{"compound": "CoZrP", "space_group": "F-43m, cubic", "method": "GGA-PBE", "hole mass (harmonic mean over directions) [m_e]": 1.230, "shear modulus (Hill average) [GPa]": 82.10, "Young's modulus (Hill average) [GPa]": 211.7, "elastic constant C11 [GPa]": 290.8, "elastic constant C12 [GPa]": 105.6}
{"compound": "Hg2SSe", "space_group": "P3m1, trigonal", "system": "under biaxial strain of -3% in the (0001) plane", "method": "GGA-PBE", "energy relative to the unstrained cell [meV/atom]": 13.14, "mean in-plane stress, positive in tension [GPa]": -2.414}
{"compound": "AlY2N3", "space_group": "P63mc, hexagonal", "system": "keeping the In2AlN3 lattice", "method": "GGA-PBEsol", "elastic constant C33 [GPa]": 264.5, "elastic constant C44 [GPa]": 3.37}
{"compound": "BiCoZr", "space_group": "F-43m, cubic", "system": "uniaxial strain ε = +1.5% along [110]", "method": "GGA-PBEsol", "static permittivity": 29.5}